First-principles data

crystal  space group  theory  result
C$_{13}$H$_{21}$NaO$_4$  No. 1  r2SCAN+rVV10  ⟨q$_{Bader}$⟩(Na) 0.89 e; ⟨q$_{Bader}$⟩(H) 0.13 e; ⟨q$_{Bader}$⟩(C) 0.12 e; ⟨q$_{Bader}$⟩(O) -1.29 e
Cs2MnGeBr6  Fm-3m  r2SCAN+U+rVV10  ⟨q$_{Bader}$⟩(Cs) 0.86 e; ⟨q$_{Bader}$⟩(Mn) 1.35 e; ⟨q$_{Bader}$⟩(Ge) 1.04 e; ⟨q$_{Bader}$⟩(Br) -0.68 e
alpha-Zr$_2$O(PO$_4$)$_2$  -  DFT (r2SCAN)  ⟨q$_{Bader}$⟩(Zr) 2.78 e; ⟨q$_{Bader}$⟩(P) 3.91 e; ⟨q$_{Bader}$⟩(O) -1.49 e
Tl$_2$SrZrSe$_4$  No. 10  r2SCAN+rVV10  ⟨q$_{Bader}$⟩(Tl) 0.57 e; ⟨q$_{Bader}$⟩(Sr) 1.47 e; ⟨q$_{Bader}$⟩(Zr) 2.04 e; ⟨q$_{Bader}$⟩(Se) -1.16 e
TaPdPt$_6$  No. 123  DFT (r2SCAN)  ⟨q$_{Bader}$⟩(Ta) 1.89 e; ⟨q$_{Bader}$⟩(Pd) 0.10 e; ⟨q$_{Bader}$⟩(Pt) -0.33 e
RaAl(BO3)F2  P-62c  DFT (r2SCAN)  ⟨q$_{Bader}$⟩(Ra) 1.75 e; ⟨q$_{Bader}$⟩(Al) 2.60 e; ⟨q$_{Bader}$⟩(B) 2.42 e; ⟨q$_{Bader}$⟩(O) -1.66 e; ⟨q$_{Bader}$⟩(F) -0.90 e
GdPd$_2$Si$_2$  No. 139  DFT (r2SCAN)  ⟨q$_{Bader}$⟩(Gd) 1.65 e; ⟨q$_{Bader}$⟩(Pd) -0.81 e; ⟨q$_{Bader}$⟩(Si) -0.01 e
ZrTi3Sb2P2  P3m1  DFT (r2SCAN)  ⟨q$_{Bader}$⟩(Zr) 1.56 e; ⟨q$_{Bader}$⟩(Ti) 1.40 e; ⟨q$_{Bader}$⟩(Sb) -1.11 e; ⟨q$_{Bader}$⟩(P) -1.78 e
V$_3$O$_4$F$_2$  No. 12  r2SCAN+U  ⟨q$_{Bader}$⟩(V) 2.08 e; ⟨q$_{Bader}$⟩(O) -1.17 e; ⟨q$_{Bader}$⟩(F) -0.77 e
Sr$_2$Pt$_4$AuGe$_3$  No. 115  DFT (r2SCAN)  ⟨q$_{Bader}$⟩(Sr) 1.46 e; ⟨q$_{Bader}$⟩(Pt) -0.90 e; ⟨q$_{Bader}$⟩(Au) -0.40 e; ⟨q$_{Bader}$⟩(Ge) 0.36 e
RbCaAlTe$_3$  No. 63  r2SCAN+rVV10  ⟨q$_{Bader}$⟩(Rb) 0.81 e; ⟨q$_{Bader}$⟩(Ca) 1.46 e; ⟨q$_{Bader}$⟩(Al) 1.94 e; ⟨q$_{Bader}$⟩(Te) -1.40 e
Ti13Ir8Al9  R3m  DFT (r2SCAN)  ⟨q$_{Bader}$⟩(Ti) 1.31 e; ⟨q$_{Bader}$⟩(Ir) -3.95 e; ⟨q$_{Bader}$⟩(Al) 1.62 e
ScZrCS  No. 186  DFT (r2SCAN)  ⟨q$_{Bader}$⟩(Sc) 1.70 e; ⟨q$_{Bader}$⟩(Zr) 1.91 e; ⟨q$_{Bader}$⟩(C) -2.20 e; ⟨q$_{Bader}$⟩(S) -1.41 e
Ca$_2$RhIrN$_2$  No. 47  DFT (r2SCAN)  ⟨q$_{Bader}$⟩(Ca) 1.47 e; ⟨q$_{Bader}$⟩(Rh) -0.10 e; ⟨q$_{Bader}$⟩(Ir) -0.16 e; ⟨q$_{Bader}$⟩(N) -1.34 e
Ca$_2$Ir$_3$Ge  No. 166  DFT (r2SCAN)  ⟨q$_{Bader}$⟩(Ca) 1.35 e; ⟨q$_{Bader}$⟩(Ir) -0.95 e; ⟨q$_{Bader}$⟩(Ge) 0.15 e
LiBaLuS$_3$  No. 63  DFT (r2SCAN)  ⟨q$_{Bader}$⟩(Li) 0.86 e; ⟨q$_{Bader}$⟩(Ba) 1.51 e; ⟨q$_{Bader}$⟩(Lu) 1.99 e; ⟨q$_{Bader}$⟩(S) -1.45 e
Au$_5$GaSn  No. 123  DFT (r2SCAN)  ⟨q$_{Bader}$⟩(Au) -0.31 e; ⟨q$_{Bader}$⟩(Ga) 0.81 e; ⟨q$_{Bader}$⟩(Sn) 0.76 e
RbPbCuCl$_5$  No. 15  r2SCAN+U+rVV10  ⟨q$_{Bader}$⟩(Rb) 0.88 e; ⟨q$_{Bader}$⟩(Pb) 1.35 e; ⟨q$_{Bader}$⟩(Cu) 1.00 e; ⟨q$_{Bader}$⟩(Cl) -0.65 e
KF$_4$  No. 127  DFT (r2SCAN)  ⟨q$_{Bader}$⟩(K) 0.93 e; ⟨q$_{Bader}$⟩(F) -0.23 e
TiIr$_2$Ga$_2$  No. 59  DFT (r2SCAN)  ⟨q$_{Bader}$⟩(Ti) 1.57 e; ⟨q$_{Bader}$⟩(Ir) -1.34 e; ⟨q$_{Bader}$⟩(Ga) 0.56 e
CeThS$_4$  No. 123  DFT (r2SCAN)  ⟨q$_{Bader}$⟩(Ce) 2.00 e; ⟨q$_{Bader}$⟩(Th) 2.41 e; ⟨q$_{Bader}$⟩(S) -1.10 e
BaSr$_2$CdO$_4$  No. 63  DFT (r2SCAN)  ⟨q$_{Bader}$⟩(Ba) 1.53 e; ⟨q$_{Bader}$⟩(Sr) 1.54 e; ⟨q$_{Bader}$⟩(Cd) 1.05 e; ⟨q$_{Bader}$⟩(O) -1.42 e
SrIrIn$_3$Ga  No. 51  DFT (r2SCAN)  ⟨q$_{Bader}$⟩(Sr) 1.34 e; ⟨q$_{Bader}$⟩(Ir) -1.43 e; ⟨q$_{Bader}$⟩(In) 0.08 e; ⟨q$_{Bader}$⟩(Ga) -0.15 e
C$_{14}$H$_{12}$N$_2$O$_4$S  No. 4  r2SCAN+rVV10  ⟨q$_{Bader}$⟩(C) 0.02 e; ⟨q$_{Bader}$⟩(H) 0.10 e; ⟨q$_{Bader}$⟩(O) -0.93 e; ⟨q$_{Bader}$⟩(N) -0.41 e; ⟨q$_{Bader}$⟩(S) 3.09 e